Calculated properties

At the r2SCAN level, Bi2MgO6 in P321 shows an enthalpy of formation of -1.3 eV atom⁻¹.
According to HSEsol, the magnesium aluminum rhenium nitride MgAlReN4 in P4_122, no. 91 has a net magnetic moment μ of 0.0 Bohr magnetons per atom.
According to r2SCAN, the (110) surface of Sr3SnSeS3 in Cm (remark: may be polar) has a surface formation energy of 0.4 J m-2.
At the r2SCAN+rVV10 level, a (1 0 1) slab of LaInSeS2 in Pnma, no. 62 shows a surface formation energy of 0.7 J m-2.
At the r2SCAN+rVV10 level, BaLu2Hf4S12 in P-3 shows an atomic volume of 25 Å^3/atom.
According to r2SCAN, TaCN3 in R-3c, no. 167 has a shear modulus G of 138 GPa and an elastic modulus of 356 GPa.
According to r2SCAN, the Cu-Ag compound CuAg5 in P4/mmm, no. 123 has a shear modulus G of 31 GPa and an elastic modulus of 84 GPa.
According to r2SCAN+U, TiVSbO6 in P4_2nm, no. 102 has an atomic volume of 11 Å^3/atom.
At the r2SCAN level, VOsIrZn in P4/nmm shows a net magnetic moment μ of 0.0 Bohr magnetons per atom.
According to r2SCAN, the palladium zinc boride Pd6Zn2B in R-3, no. 148 has a net magnetic moment μ of 0.0 Bohr magnetons per atom.
According to PBEsol, a (0 0 1) slab of Ni-Pb-Bi compound NiPbBi2 in Pnma, no. 62 (without spin polarization) has a surface formation energy of 0.2 J m-2.
At the r2SCAN+rVV10 level, CaSb2Te4 in R-3m, no. 166 shows an enthalpy of formation of -0.6 eV atom⁻¹.
At the r2SCAN level, RaCu2ThS4 in C2/m shows an atomic volume of 24 Å^3/atom.
According to r2SCAN, inverse perovskite LiBaH3 has an incompressibility of 39 GPa.
According to HSE06, the sodium aluminum telluride NaAlTe2 in I4/mcm, no. 140 has a computed band-gap energy of 2.1 eV.
At the HSE06 level, the indium aluminum oxide InAlO3 in Pna2_1, no. 33 shows a smallest vertical energy difference, up to 5 eV, between the electron band and the next band near the conduction band edge in HSE06 of 2.05 eV.
At the r2SCAN level, a (1 0 1) slab of Zn2SiO4 phase II shows a surface formation energy of 1.1 J m-2.
According to PBEsol, a (1 1 0) slab of Nb3Se2S4 in P4_2/n, no. 86 has a surface formation energy of 0.5 J m-2.
At the r2SCAN level, Ti12O23(O2) in C2/m, no. 12 shows a shear modulus G of 68 GPa and an elastic modulus of 182 GPa.
According to r2SCAN, Ag7MgAl7TcF32 in P1, no. 1 has an atomic volume of 12 Å^3/atom.
At the r2SCAN level, the erbium palladium arsenide ErPdAs in F-43m, no. 216 shows an enthalpy of formation of -1.2 eV atom⁻¹.
According to HSE06, Sr2AlO2N in Pnma, no. 62 has an atomic volume of 15 Å^3/atom.
According to r2SCAN, the silver bismuth copper oxide Ag2BiCu4O8 in Cmmm, no. 65 has a net magnetic moment μ of 0.0 Bohr magnetons per atom.
According to r2SCAN, the Nb-Rh-Be compound NbRh4Be3 in P4/mmm, no. 123 has a density ρ of 9.13 g/cm³, an E_hull (compound itself excluded from the hull) of -28 meV per atom, a cohesive energy of 5.60 eV atom⁻¹ and a Fermi-level density of states of 0.20 per eV per atom.
At the r2SCAN level, the hafnium niobium silicide Hf2NbSi2 in P4/mbm, no. 127 shows a density ρ of 9.75 g/cm³, an E_hull (compound itself excluded from the hull) of -30 meV per atom, a cohesive energy of 6.56 eV atom⁻¹ and a Fermi-level density of states of 0.34 per eV per atom.
At the r2SCAN level, the lithium calcium zirconium nitride Li2CaZr2N4 in R-3m, no. 166 shows an incompressibility of 157 GPa.
At the r2SCAN level, a (1 1 0) slab of BeGeP2 in Pna2_1, no. 33 (remark: may be polar) shows a surface formation energy of 1.0 J m-2.
According to r2SCAN+rVV10, Ba7Zn2In4Sn6Br2 in R3m has a net magnetic moment μ of 0.0 Bohr magnetons per atom.
According to r2SCAN, Ta2IrPtGaGe in R3m, no. 160 has an atomic volume of 18 Å^3/atom.
According to r2SCAN, the (01-12) surface of Be12CON6 in R-3 has a valence band maximum below the vacuum level of 4.7 eV.
According to r2SCAN+rVV10, a (0 0 1) slab of AgIn5Te4Se4 in P-42m, no. 111 has a CBM depth below vacuum (semi-local functional) of 4.70 eV and an ionization energy (IE) calculated with a semilocal XC functional of 5.02 eV.
At the r2SCAN level, the nickel platinum aluminum germanide Ni2PtAl2Ge in P4/mmm, no. 123 shows a density ρ of 9.44 g/cm³, an E_hull (compound itself excluded from the hull) of 137 meV per atom, a cohesive energy of 4.89 eV atom⁻¹ and a Fermi-level density of states of 0.32 per eV per atom.